Simulation summary

Within derived from diffusion Monte Carlo on cohesion (with LDA's fixed nodes) and from the RPA on formation and cohesion (on r2SCAN's orbitals), calcium sulfate (Pnma) is found to have an amount by which the random phase approximation underestimates the cohesive energy of 0.28 eV atom⁻¹. β-lithium beryllium silicate was studied in derived from diffusion Monte Carlo on cohesion (with LDA's fixed nodes) and from the RPA on formation and cohesion (on r2SCAN's orbitals), where its amount by which the random phase approximation underestimates the cohesive energy equals 0.25 eV atom⁻¹. Within derived from G0W0@HSE06, Tl2ZrSe3 (P21/m) is found to have an Eg(G0W0) − Eg(HSE06) of 0.38 eV. Within r2SCAN meta-GGA, FeCo5Ge3 (P63/mcm) is found to have a G-modulus of 58 GPa and a modulus of elasticity of 157 GPa.